Simulation summary

compound; symmetry; functional; mean atomic volume [Å3/atom]
monoclinic Bi3SbS2Se2Te2; Pm, #6; r²SCAN+D3(BJ); 29.8
tetragonal La2SnPbO2; P4mm, #99; r²SCAN+rVV10; 23.5
tetragonal Ti2Fe; I4/mmm, #139; MACE-MPA-0 (machine-learned potential); 14.3
Mg2AgInSe4; Cm; HSE06 hybrid DFT; 27.3
monoclinic Pd6Au2Ag; C2/m, #12; r2SCAN meta-GGA; 15.7
tetragonal VZn2Ga; P4/mmm, #123; r2SCAN meta-GGA; 13.7
cubic NbRhCuIn; F-43m, #216; r²SCAN+rVV10; 15.6
ZrVMo2N4; P2/m; HSE06 hybrid DFT; 10.0